According to GGA-PBEsol, rhombohedral NaRbO in R-3m (remark: doubtful: it relaxed to a cell whose proportions differ from the given one's by over 8%; without LO-TO splitting) has a highest zone-center phonon of 342 cm-1.

According to GGA-PBEsol, chalcopyrite CuBSe2 in I-42d (+1.5% uniaxial strain along [110]) (remark: without LO-TO splitting) has a highest zone-center phonon of 585 cm-1.

According to r²SCAN, orthorhombic ordered Al0.6Ga0.2In0.2N in Imm2 (remark: without LO-TO splitting) has a highest zone-center phonon of 766 cm-1.

At the MACE-MPA-0 (machine-learned potential) level, monoclinic ordered In0.5Ga0.5As in Cm (+1.5% biaxial strain in the (001) plane, other dimensions held) (remark: without LO-TO splitting) shows a highest zone-center phonon of 226 cm-1.

At the HSE level, tetragonal ordered Mg0.25Zn0.25Hg0.5S in I-42m (remark: without LO-TO splitting) shows a highest zone-center phonon of 331 cm-1.

At the r²SCAN level, C15 Cr2Nb (+2.4% uniaxial strain along [110], other dimensions held) (remark: without LO-TO splitting) shows a highest zone-center phonon of 390 cm-1.

At the SevenNet-0 (machine-learned potential) level, tetragonal NiRu2Y3 in P4/mmm (+1% biaxial strain in the (110) plane) (remark: without LO-TO splitting) shows a highest zone-center phonon of 189 cm-1.

At the HSE level, hexagonal RuVGe in P-6m2 (remark: without LO-TO splitting) shows a highest zone-center phonon of 298 cm-1.

According to r²SCAN, rhombohedral Ga2AuLa in R-3m (+3% biaxial strain in the (0001) plane, other dimensions held) (remark: without LO-TO splitting) has a highest zone-center phonon of 156 cm-1.

According to PBE0, Be2CdSSe2 in Cmc21 (remark: without LO-TO splitting) has a highest zone-center phonon of 534 cm-1.

According to MACE-MPA-0+D3(BJ) (machine-learned potential), orthorhombic GaInO3 in Cmc2_1 (-0.75% uniaxial strain along [100]) (remark: without LO-TO splitting) has a highest zone-center phonon of 672 cm-1.

At the HSEsol level, hexagonal SnPtLa in P-6m2 (-3.6% biaxial strain in the (11-20) plane, other dimensions held) (remark: without LO-TO splitting) shows a highest zone-center phonon of 206 cm-1.

According to BEEF-vdW, cubic PdZrBa2O6 in Fm-3m (remark: without LO-TO splitting) has a highest zone-center phonon of 703 cm-1.

At the HSE level, monoclinic InSc2Y3N6 in C2/m (remark: without LO-TO splitting) shows a highest zone-center phonon of 609 cm-1.

According to PET-OMAD-S (machine-learned potential), orthorhombic Al2B3N5 in Imm2 (remark: without LO-TO splitting) has a highest zone-center phonon of 1037 cm-1.

According to GGA-PBEsol, In2Al2PAs3 in P-4m2 (+2% biaxial strain in the (110) plane, other dimensions held) (remark: without LO-TO splitting) has a highest zone-center phonon of 353 cm-1.

At the GGA-PBEsol level, tetragonal ordered Sr0.8Ba0.2S in I4/mmm (on the lattice of Sr4PbS5) (remark: without LO-TO splitting) shows a highest zone-center phonon of 273 cm-1.

At the HSE level, Pb2AlTaO6 in Fm-3m (at 4.5 GPa) (remark: without LO-TO splitting) shows a highest zone-center phonon of 874 cm-1.

According to PET-OMat-S (machine-learned potential), Heusler SnCo2Sc (at 20 GPa) (remark: without LO-TO splitting) has a highest zone-center phonon of 308 cm-1.

According to SevenNet-0 (machine-learned potential), monoclinic ordered In0.25Al0.75As0.25Sb0.75 in Cm (remark: without LO-TO splitting) has a highest zone-center phonon of 297 cm-1.

According to r²SCAN, monoclinic HfK2Cl2I4 in C2/m (-1.2% uniaxial strain along [001]) (remark: without LO-TO splitting) has a highest zone-center phonon of 294 cm-1.

According to r²SCAN, BaCa3Te4 in Cmmm (remark: without LO-TO splitting) has a highest zone-center phonon of 201 cm-1.

According to r²SCAN, trigonal Nb2Ta2CN in P3m1 (+2% biaxial strain in the (0001) plane, other dimensions held) (remark: without LO-TO splitting) has a highest zone-center phonon of 602 cm-1.

According to GGA-PBEsol, tetragonal AlBN2 in P-4m2 (at 5 GPa) (remark: without LO-TO splitting) has a highest zone-center phonon of 955 cm-1.